Computed values

[r²SCAN] Si-site C at the coincidence heterointerface of CoSi₂(111) and cubic (3C) SiC(111) with both surfaces terminated by Si, substituting for Si 0.8 Å from the interface plane, one solute atom per 1.10 nm², matched at 9:13 surface cells, rotated by 13.9°, SiC strained by 1.5% and 1.5% (remark: not checked against measurements; an idealized interface, with no sites tried inside the SiC): segregation energy relative to a substitutional site in bulk CoSi₂ (negative = favorable segregation) = -1.72 eV
[optB88-vdW//rev-vdW-DF2] reaction chd* → cyclo[CH2CHCHCHCHCH]* + H* on Ru(0001) precovered with 0.6 cymene per nm², 1.59 nm² cell, chd: 1,3-cyclohexadiene, cymene: p-cymene (remark: the same calculation in rev-vdW-DF2 missed its lab check on clean surfaces' barriers; the clean surface's cell may differ in width): transition-state destabilization relative to the clean surface, both energies referenced to the gas (positive = less stable) = 0.21 eV
[PBEsol on HSE06 geometries] ordered Hf₀.₅Zr₀.₅O₂ [Pc, No. 7], pair made of a H interstitial and a Si atom occupying a Hf lattice site (Hᵢ–Si_{Hf}), polar orthorhombic phase, Hf and Zr in alternate (001) planes, charge 0, spin 1/2, about C1 symmetry, nucleus: Hf with 7 O at 2.09 to 2.28 Å, 3.17 Å from the atom with the most spin (remark: this charge is never the stable one; the isotropic part lacks core polarization): isotropic component of the ¹⁷⁷Hf hyperfine tensor = 5.23 MHz, dipolar ¹⁷⁷Hf hyperfine coupling constant T (A∥ = a_iso + 2T) = 0.57 MHz
[r²SCAN+rVV10] SF6 adsorbed on fluorinated bixbyite In2O3(111), with 3.4 bridging F per nm², coverage 0.56 per nm², intact: surface deformation energy = 0.00 eV, adsorbate distortion energy = 0.02 eV, interaction term of the adsorption energy, with adsorbate and surface in their deformed geometries = -0.49 eV, nonlocal vdW term of the adsorption energy = -0.28 eV
[optB88-vdW//rev-vdW-DF2] NH₂* dissociation to NH* + H* on the Ti₅Si₃(0001) surface exposing both Si and Ti (remark: the same calculation in rev-vdW-DF2 missed its lab check; the program warned about an electronic state): ETS − EIS, with the adsorbed reactant as initial state = 0.48 eV
[r²SCAN on HSE06 geometries] polar orthorhombic hafnium oxide [Pca2₁, No. 29], Zr atom occupying a Hf lattice site (ZrHf), charge -1, spin 1/2, about C1 symmetry, nucleus: O with 3 Hf at 2.12 to 2.24 Å and 1 Zr at 2.22 Å, 2.22 Å from the atom with the most spin (remark: the electron may be partly the host's own; in a test radical the isotropic part was over 25% off the all-electron value): isotropic ¹⁷O HFCC = -9.96 MHz, A_dip(¹⁷O) (A∥ = A_iso + 2A_dip) = -5.44 MHz
[DD-RSH-CAM] ordered GeSe₀.₇₅S₀.₂₅ [P-1, No. 2], Ru atom occupying a Ge lattice site (RuGe), an ordered alloy, on the 2i site with 1 S + 2 Se neighbours at a mean 2.53 Å (remark: a charge may not be stable): zero-phonon energy for hole capture at a centre of charge -1 = 1.11 eV, Franck–Condon shift for hole capture at charge -1 = 0.38 eV, mean phonon energy ħω for hole capture at q = -1 = 17 meV, HR factor S, lower limit (h⁺ capture, charge state -1) = 22.8, classical activation energy for non-radiative capture of a hole by the defect with charge -1 = 0.34 eV, luminescence band maximum for radiative capture of a hole by the defect with charge -1 = 0.72 eV
[PBEsol on HSE06 geometries] baddeleyite (zirconia), pair made of a vacant O site and a Cl atom occupying an O lattice site (VO–ClO), charge 0, spin 1/2, on the O site with 3 Zr at a mean 2.09 Å and the O site with 3 Zr at a mean 2.09 Å, about C1 symmetry, nucleus: Zr with 5 O at 2.11 to 2.34 Å and 1 Cl at 2.42 Å, with the most spin (remark: hardly checked against measurements for such a metal; much of the isotropic part may be the PAW potential's error; the isotropic part is numerically unsure by about 3 MHz; the orbital term is left out, and may be large; the isotropic part lacks core polarization): ⁹¹Zr isotropic hyperfine coupling constant = 27.7 MHz
[ωB97M-V//PBE0-D3(BJ)] gas-phase reaction [InMe2(OAc)]2 → 2 InMe2(OAc) (remark: not checked against measurements): reaction Gibbs energy, ΔrG, at T = 298 K and p = 1 bar = 33 kJ/mol, reaction Gibbs energy, ΔrG, at T = 500 K and p = 1 bar = -9 kJ/mol, reaction Gibbs energy, ΔrG, at T = 700 K and p = 1 bar = -50 kJ/mol
[HSE06-D3(BJ)//r²SCAN+rVV10] otherwise adsorbate-free GaSb(110) surface, reaction AsH2C(CH3)3(g) + Cl* → AsHC(CH3)3* + HCl(g) (exchange with a surface group; the molecule's H atom bonds to the surface group's Cl atom, and the rest of the molecule stays on the surface) at a surface Ga atom, a neighbouring Sb bears H, 1.58 nm² cell (remark: not checked against measurements): activation barrier relative to the adsorbed state = 1.24 eV, transition state energy with respect to the isolated reactants = -0.24 eV, Ea,rev (from adsorbed products) = 0.10 eV, overall energy barrier including desorption (largest rise from any state to a later one) = 1.72 eV
[transition-state theory on r²SCAN+rVV10] Ge(001)-(2×1):H surface, apart from the reacting sites, reaction Si2H5* + H* → SiH2* + SiH4(g) (elimination from an adsorbed fragment; the group's SiH3 leaves with the other site's H, and its Si atom bonds to that site) at the two atoms of one dimer (Ge-Si2H5 and Ge-H), 2.56 nm² cell (remark: not checked against measurements; a lower path may exist; a spin crossing wasn't calculated): lg(k/s⁻¹) at 300 °C = -5.1, lg(k/s⁻¹) at 400 °C = -2.2, lg(k/s⁻¹) at 500 °C = -0.1
[r²SCAN] a-In-Ga-O (cation ratio In:Ga = 1:2), O atom (bonded to 2 In and 2 Ga at 1.86 to 2.26 Å), defect-free, quenched sample 4 (remark: such values missed their lab check; a learned potential made the glass): oxygen-17 quadrupolar coupling C_Q = 3.09 MHz, electric field gradient asymmetry parameter = 0.34